DFT results

compound	case	method	remark	stable charge across the gap of orthorhombic Hf0.5Zr0.5O2 [e]
O vacancy with added 2 F near the interface of orthorhombic Hf0.5Zr0.5O2(100) on amorphous SiO2	offset 0.7 Å from interface no. 1 toward the interior of the orthorhombic Hf$_{0.5}$Zr$_{0.5}$O$_2$	r²SCAN	one site in one model; shallow levels aren't counted	0.00